Calculated properties

α-cristobalite SiO2(101) with 4.9 single silanols per nm², band of the bend of OH bonded to Si (the higher in wavenumber of 2 such; one mode per cell) at the reacting site after the step O-H* + Hf(MeCp)2Me(OMe) → O-Hf(MeCp)Me(OMe)* + MeCpH, 1.6 nm² cell; r2SCAN+rVV10 (remark: such values missed their lab check in r2SCAN+rVV10; the product may have lower forms); band position (harmonic approximation): 1076 1/cm; harmonic wavenumber with deuterium substituted for hydrogen: 797 1/cm
hexagonal BN, Si_B–Si_B pair, defect charge +1, spin quantum number S = 1/2, quasi-C1 symmetry, lattice fixed at experiment; r2SCAN on HSE06 geometries; total boron spin population: 0.09 electrons; total nitrogen spin population: 0.31 electrons; total silicon spin population: 0.60 electrons
initially bare Ag(100), after adsorbing 12.0 O per nm², reaction 1/2 O2(g) → O(surface), 1.33 nm² cell; r2SCAN+rVV10 (remark: this method missed its lab check; a rebuilt layer, which a real surface needn't reach); average ΔE of reaction over the coverage range from zero to the present coverage: -0.62 eV; average reaction energy from 9.0 per nm² to this coverage: -0.37 eV
rearranged form of bare monoclinic HfO2(001), then modified (O replaced by 2 Cl: 2.8 per nm²), recoil ejection of HfCl from the surface, kick along the outward normal to the group HfCl as a whole, which has 3 Hf-O and 1 Hf-Cl bonds to the surface and whose Hf lies 2.27 Å below the highest atom, 1.06 nm² cell at 0 K, one trajectory after a recoil of 12.06 eV; r2SCAN molecular dynamics (remark: may be off, as the trajectory didn't conserve energy well); increase in potential energy at t = 16.26 fs: 1.45 eV; increase in potential energy at t = 33.76 fs: 4.06 eV; increase in potential energy at t = 57.76 fs: 6.11 eV; increase in potential energy at t = 88.69 fs: 6.82 eV; increase in potential energy at t = 136.01 fs: 8.36 eV; increase in potential energy at t = 178.01 fs: 8.32 eV
Mo(CH3C(CH2)(CH3)N)((CH3)3CN)(N(CH3)2)2 adsorbed on Mo/Si-terminated tetragonal MoSi2(110); rev-vdW-DF2 (remark: this method missed its lab check); reaction energy to form it from solid molybdenum and gaseous CH4, NH3 and H2: 7.52 eV
the reaction WOCl4(g) + 3 SiH3N(CH3)2(g) → WSi2(s) + SiCl4(g) + 2 CH3NCH2(g) + HCN(g) + CO(g) + 8 H2(g); ωB97M(2) with measured sublimation enthalpies and rev-vdW-DF2's formation energy of the solid (remark: the same calculation in ωB97M-V missed its lab check); reaction enthalpy at 298 K: 2.70 eV
aqueous HF + H3O⁺ + Ti(OH)3-OTi(OH)3 (TiO2 cluster model), intermediate of Ti-O bond cleavage, 3 further explicit waters, etchant at 1 mol/L, its parts already together, a path on which the metal first binds the new group; at this point: with the bond whole and a new group other than water on the metal; B3LYP-D4/C-PCM; Ti–O distance to the leaving group: 1.735 Å; new Ti–F bond length: 1.834 Å; angle of the new bond relative to the bond to the leaving group: 104 °
corundum (Al2O3), point defect Tc_Al, ground-state structure at each charge state q; HSE06 (remark: the supercell may bias an open shell's anisotropy; not checked against measurements); P_min (q = -1, EF at VBM), lowest principal value of the elastic dipole tensor Pij (P > 0 for expansion): 10.0 eV; elastic dipole P_mid (intermediate eigenvalue, positive for outward expansion of the crystal), charge -1, EF = VBM: 17.9 eV; maximum eigenvalue of the elastic dipole tensor Pij for q = -1 and EF = E_VBM (positive = expansive): 17.9 eV
the reaction SiF4* → SiF3* + F* on Pt(111); optB88-vdW//rev-vdW-DF2 (remark: not checked against measurements); ΔEr (each adsorbed species calculated separately): 1.03 eV
Mo replacing Co at the coincident-site interface formed by Si-terminated CoSi2(111) and N-terminated WC-type TaN(0001), site of lowest segregation energy, one solute atom per 0.86 nm², near-coincidence match of 7:12 surface cells, in-plane rotation 10.9°, misfit accommodated by straining TaN -2.2% and -2.2%; r2SCAN (remark: an idealized interface, with no sites tried inside the TaN; a lower structure may exist; the clean interface may be only metastable); distance from the Mo solute to the nearest N atom: 2.07 Å; distance from the Mo solute to the nearest Si atom: 2.45 Å; q_Bader of the Mo solute: 0.82 e; Mo solute Voronoi volume: 11.5 Å³
gas-phase protolysis Rh(EtCp)(chd) + HI → Rh(chd)I + EtCpH, EtCpH: 1-ethylcyclopentadiene, chd: 1,3-cyclohexadiene; PW6B95-D3(BJ)//ωB97X-D3(BJ) (remark: the same calculation in ωB97M-V missed its lab check on activation energies; the saddle lies below the separated products); activation enthalpy ΔH‡ at 298 K for the singlet pathway from isolated reactants: 44.9 kJ/mol
MgO (Fm-3m), point defect Co_Mg, charge -1, spin 1, about Oh symmetry, nucleus: O with 5 Mg at 2.01 to 2.08 Å and 1 Co at 2.21 Å, 2.21 Å from the atom with the most spin, mean of 6 alike; DD-PBE0 on HSE06 geometries; ¹⁷O hyperfine coupling (Axx + Ayy + Azz)/3: -14.7 MHz; ¹⁷O dipolar hyperfine coupling T (A∥ = a_iso + 2T): -2.47 MHz; quadrupolar coupling constant χ of oxygen-17: -0.44 MHz; integrated spin magnetization in the atom's Voronoi volume: 0.015 electrons